Relaxed structures from a DFT study of these cases:
- the reaction Ge(acac)3* + Hacac(g) → Ge(acac)4* + H* (on O) at a top Ge atom (originally bonded to 5 O) on bare rutile GeO2(110)
- the reaction Ge(acac)4* + 4 H* (on O) → Ge vacancy holding 4 H + Ge(acac)4(g) at a top Ge atom (originally bonded to 5 O) on bare rutile GeO2(110)
- the reaction Ge* + 4 Hacac(g) → Ge vacancy holding 4 H + Ge(acac)4(g) at a top Ge atom (originally bonded to 5 O) on bare rutile GeO2(110)
- the etch reaction GeO2(s) + 4 Hacac(g) → Ge(acac)4(g) + 2 H2O(g) of bulk GeO2 (P42/mnm)
- a top Ge atom (originally bonded to 5 O) carrying 3 acac (the surface has 3 H on its O atoms) on bare rutile GeO2(110)
- a top Ge atom (originally bonded to 5 O) carrying 4 acac (the surface has 4 H on its O atoms) on bare rutile GeO2(110)

They can include metastable forms and reference structures, such as a clean host or a free molecule. Learned potentials proposed many of the starting structures, and made any amorphous part.

A slab (C20Ge64H32O136), relaxed in r2SCAN+rVV10 with the first 96 atoms held:
252
Lattice="13.0533 0 0 -5.9274 10.9367 0 0 0 32.5" pbc="T T F"
O 6.525 0 6
O 9.047 1.367 6
O 11.57 2.734 6
O 1.039 4.101 6
O 3.561 5.469 6
O 6.084 6.836 6
O 8.606 8.203 6
O -1.925 9.57 6
Ge 7.786 0.684 7.067
Ge 10.309 2.051 7.067
Ge -0.222 3.418 7.067
Ge 2.3 4.785 7.067
Ge 4.822 6.152 7.067
Ge 7.345 7.519 7.067
Ge -3.186 8.886 7.067
Ge -0.664 10.253 7.067
O 11.24 0.332 7.162
O 4.332 1.034 7.163
O 0.709 1.699 7.162
O 6.855 2.402 7.163
O 3.231 3.066 7.162
O 9.377 3.769 7.163
O 5.753 4.434 7.162
O -1.154 5.136 7.163
O 8.276 5.801 7.162
O 1.369 6.503 7.163
O -2.255 7.168 7.162
O 3.891 7.87 7.163
O 0.267 8.535 7.162
O 6.414 9.237 7.163
O 2.79 9.902 7.162
O -4.117 10.604 7.163
Ge 13.052 0 7.459
Ge 2.521 1.367 7.459
Ge 5.043 2.734 7.459
Ge 7.566 4.101 7.459
Ge 10.088 5.468 7.459
Ge -0.443 6.835 7.459
Ge 2.079 8.203 7.459
Ge 4.602 9.57 7.459
O 6.525 0 8.44
O 9.047 1.367 8.44
O 11.569 2.734 8.44
O 1.038 4.101 8.44
O 3.561 5.468 8.44
O 6.083 6.835 8.44
O 8.606 8.202 8.44
O -1.925 9.569 8.44
O 13.051 0 9.256
O 2.52 1.367 9.256
O 5.043 2.734 9.256
O 7.565 4.101 9.256
O 10.087 5.468 9.256
O -0.444 6.836 9.256
O 2.079 8.203 9.256
O 4.601 9.57 9.256
Ge 6.524 0 10.282
Ge 9.046 1.367 10.282
Ge 11.569 2.734 10.282
Ge 1.038 4.101 10.282
Ge 3.56 5.468 10.282
Ge 6.083 6.835 10.282
Ge 8.605 8.202 10.282
Ge -1.926 9.569 10.282
O 4.682 0.388 10.39
O 10.889 0.978 10.391
O 7.204 1.756 10.39
O 0.358 2.345 10.391
O 9.727 3.123 10.39
O 2.88 3.713 10.391
O -0.804 4.49 10.39
O 5.403 5.08 10.391
O 1.718 5.857 10.39
O 7.925 6.447 10.391
O 4.241 7.224 10.39
O -2.606 7.814 10.391
O 6.763 8.591 10.39
O -0.083 9.181 10.391
O -3.768 9.958 10.39
O 2.439 10.548 10.391
Ge 1.259 0.683 10.512
Ge 3.781 2.051 10.512
Ge 6.304 3.418 10.512
Ge 8.826 4.785 10.512
Ge -1.705 6.152 10.512
Ge 0.818 7.519 10.512
Ge 3.34 8.886 10.512
Ge 5.862 10.253 10.512
O 13.051 0 11.677
O 2.52 1.367 11.677
O 5.043 2.734 11.677
O 7.565 4.101 11.677
O 10.087 5.468 11.677
O -0.444 6.835 11.677
O 2.079 8.202 11.677
O 4.601 9.569 11.677
O 1.028 4.098 12.248
O 6.086 6.834 12.209
O 6.517 0.014 12.273
O 9.043 1.375 12.265
O 11.566 2.74 12.273
O 3.589 5.475 12.253
O 8.577 8.188 12.262
O -1.922 9.576 12.25
Ge 2.314 4.8 13.379
Ge -3.206 8.875 13.381
O 11.208 0.387 13.542
Ge 7.776 0.675 13.46
O 4.344 0.98 13.548
O 0.683 1.752 13.543
Ge 10.319 2.052 13.452
O 3.199 3.112 13.537
Ge -0.237 3.412 13.454
O 5.732 4.468 13.538
O -1.125 5.086 13.546
Ge 4.867 6.189 13.465
O 1.398 6.456 13.524
O -2.285 7.216 13.53
Ge 7.287 7.491 13.479
O 3.903 7.833 13.544
O 0.237 8.593 13.526
O 6.437 9.198 13.538
Ge -0.649 10.261 13.457
Ge 2.514 1.37 13.601
O 6.893 2.356 13.563
Ge 5.048 2.733 13.596
O 9.405 3.721 13.586
Ge 7.559 4.111 13.634
Ge -2.96 5.468 13.617
O 8.268 5.837 13.563
Ge -0.437 6.844 13.595
Ge 2.078 8.212 13.646
O 2.758 9.96 13.555
O -4.094 10.56 13.55
Ge 7.111 10.934 13.605
Ge 4.602 9.563 13.662
O 1.063 4.107 14.638
O -1.955 9.556 14.642
O 6.506 0.004 14.746
O 9.057 1.368 14.662
O -1.471 2.732 14.744
O 3.553 5.461 14.656
O 6.083 6.814 14.665
O -4.441 8.206 14.671
O 5.042 2.713 15.438
O -0.423 6.867 15.442
O 13.024 0.015 15.46
O 2.494 1.377 15.519
O -2.921 5.497 15.507
O 2.055 8.21 15.497
O 4.612 9.568 15.517
O 7.532 4.15 15.55
H 5.872 5.718 16.232
Ge 9.033 1.384 16.44
Ge 1.065 4.121 16.41
Ge 3.564 5.579 16.442
Ge -1.943 9.561 16.412
Ge 8.601 8.106 16.454
Ge 6.522 0.002 16.688
O 4.617 0.334 16.723
Ge 1.186 0.65 16.709
O 7.241 1.771 16.663
Ge 3.819 2.086 16.699
O 0.389 2.42 16.747
Ge -1.483 2.753 16.661
O 9.7 3.126 16.69
O -0.731 4.481 16.682
Ge 8.804 4.865 16.74
O 5.346 5.035 16.715
Ge -1.608 6.195 16.719
H 6.279 7.867 16.687
O -0.165 9.224 16.728
O 2.44 10.633 16.734
O 10.825 1.051 16.765
Ge 6.284 3.38 16.815
O 2.862 3.775 16.763
O 1.725 5.803 16.751
Ge 0.833 7.556 16.822
O -2.602 7.861 16.769
O 6.868 8.638 16.813
O -3.749 9.89 16.795
O 8.059 6.501 16.896
O 4.168 7.154 16.868
Ge 3.37 8.811 16.884
Ge 5.811 10.276 16.851
O -0.022 0.08 17.903
O 5.021 2.679 17.883
O -0.425 6.83 17.9
O 2.496 1.401 17.952
O 7.592 4.109 18.013
O -2.856 5.425 17.952
O 2.003 8.291 17.96
O 4.605 9.574 17.969
H -2.482 4.639 18.402
O 6.537 0.251 18.568
H 2.876 0.768 18.572
O 11.367 2.993 18.626
H 1.089 3.189 19.141
H 3.25 4.839 19.194
H -1.27 9.451 19.336
H 3.121 6.632 19.366
H -4.296 8.419 19.415
H 0.213 8.529 19.415
H 0.387 1.62 19.461
H 7.169 9.248 19.496
C -0.981 3.205 19.684
O 5.637 4.615 19.717
C 3.585 5.721 19.747
C 5.075 5.781 19.72
C 5.743 6.996 19.735
H 5.159 7.903 19.66
C 0.466 10.629 19.699
C 0.396 2.658 19.798
O 7.949 6.123 19.799
C 7.127 7.115 19.794
Ge 7.474 4.315 19.914
C 7.779 8.445 19.904
C -0.316 9.371 19.864
O 7.257 2.437 19.985
O 9.338 4.005 20.116
C -1.486 3.97 20.739
C 7.015 0.273 20.815
H 0.766 2.736 20.818
H 3.271 5.573 20.787
C 7.578 1.548 20.866
C 10.27 4.489 20.86
H -0.51 9.165 20.915
H 7.951 8.618 20.972
H -3.01 6.523 21.251
H 5.038 2.954 21.397
H 9.561 1.821 21.498
H -0.78 4.248 21.509
H 1.186 10.592 21.697
O 7.216 4.52 21.776
C -3.025 5.591 21.826
C 8.566 1.829 21.954
H 9.045 5.551 22.288
H 8.421 2.805 22.41
C 5.285 3.231 22.424
C 6.076 4.504 22.445
H -2.23 5.635 22.567
H 8.536 1.044 22.707
H 5.884 2.415 22.839
O 7.378 7.162 22.803
H 4.37 3.321 23.008
C 5.643 5.576 23.171
C 6.269 6.883 23.251
H 4.589 8.21 23.266
H 4.71 5.452 23.708
C 5.433 7.959 23.916
H 6.036 8.85 24.076
H 5.015 7.612 24.863

A molecule (C20GeH28O8), relaxed in r2SCAN+rVV10:
57
C20GeH28O8
Ge -0.732 -0.399 -0.086
O 0.83 0.544 -0.386
C 1.73 0.522 -1.342
C 2.311 -0.803 -1.727
C 2.181 1.677 -1.921
C 1.686 3.015 -1.675
C 2.421 4.118 -2.413
O 0.734 3.297 -0.949
H 1.531 -1.451 -2.131
H 2.693 -1.305 -0.836
H 3.108 -0.687 -2.458
H 2.995 1.581 -2.629
H 2.396 3.941 -3.491
H 3.473 4.134 -2.12
H 1.965 5.08 -2.188
O -2.406 -1.251 0.179
C -2.559 -2.383 0.776
C -3.963 -2.667 1.195
C -1.543 -3.295 1.01
C -0.232 -3.113 0.567
C 0.797 -4.166 0.772
O 0.175 -2.068 -0.058
H -4.629 -2.544 0.34
H -4.261 -1.926 1.941
H -4.074 -3.665 1.611
H -1.781 -4.209 1.533
H 1.369 -3.873 1.658
H 1.473 -4.199 -0.082
H 0.352 -5.143 0.947
O -1.747 1.21 -0.195
C -1.819 1.961 -1.23
C -2.346 3.329 -0.976
C -1.476 1.548 -2.52
C -1.085 0.255 -2.83
C -0.823 -0.155 -4.242
O -0.937 -0.694 -1.967
H -3.193 3.275 -0.292
H -2.631 3.836 -1.895
H -1.549 3.897 -0.491
H -1.557 2.266 -3.322
H 0.219 -0.468 -4.331
H -1.02 0.649 -4.947
H -1.44 -1.021 -4.488
O -0.576 -0.251 1.724
C 0.144 0.59 2.448
C -0.055 2.052 2.212
C 0.975 0.136 3.431
C 1.294 -1.243 3.734
C 2.226 -1.436 4.917
O 0.886 -2.225 3.116
H 0.502 2.645 2.935
H -1.119 2.289 2.284
H 0.265 2.322 1.202
H 1.452 0.89 4.045
H 2.419 -2.496 5.066
H 1.784 -1.012 5.822
H 3.169 -0.91 4.749

A molecule (C20GeH28O8), relaxed in r2SCAN+rVV10:
57
C20GeH28O8
Ge -0.094 0.099 -0.168
O -0.028 1.794 -0.994
C 0.965 2.594 -0.924
C 0.911 3.743 -1.866
C 2.033 2.456 -0.026
C 2.131 1.456 0.922
C 3.284 1.396 1.869
O 1.261 0.512 1.1
H -0.117 4.085 -1.973
H 1.255 3.372 -2.835
H 1.559 4.559 -1.553
H 2.827 3.185 -0.079
H 3.963 2.235 1.742
H 3.827 0.462 1.703
H 2.912 1.374 2.895
O -1.359 -0.331 -1.501
C -2.246 -1.242 -1.387
C -3.3 -1.225 -2.436
C -2.256 -2.22 -0.383
C -1.287 -2.345 0.594
C -1.349 -3.436 1.612
O -0.253 -1.575 0.718
H -2.869 -0.917 -3.388
H -3.798 -2.188 -2.531
H -4.036 -0.476 -2.131
H -3.074 -2.924 -0.379
H -0.414 -3.999 1.598
H -1.44 -2.987 2.604
H -2.186 -4.108 1.443
O 1.208 -0.489 -1.354
C 2.411 -0.977 -1.161
C 2.548 -2.151 -0.238
C 3.503 -0.494 -1.829
C 3.541 0.646 -2.724
C 4.868 0.861 -3.43
O 2.612 1.423 -2.921
H 3.565 -2.539 -0.236
H 1.857 -2.94 -0.543
H 2.265 -1.863 0.776
H 4.432 -1.035 -1.694
H 5.672 0.987 -2.7
H 4.809 1.74 -4.066
H 5.124 -0.013 -4.034
O -1.476 0.771 0.874
C -1.908 0.446 2.071
C -0.91 0.425 3.19
C -3.23 0.207 2.321
C -4.305 0.158 1.349
C -5.696 0.011 1.94
O -4.162 0.21 0.132
H -1.393 0.251 4.15
H -0.372 1.376 3.221
H -0.163 -0.35 3.011
H -3.509 0.062 3.358
H -5.756 -0.889 2.558
H -6.432 -0.043 1.141
H -5.924 0.857 2.592
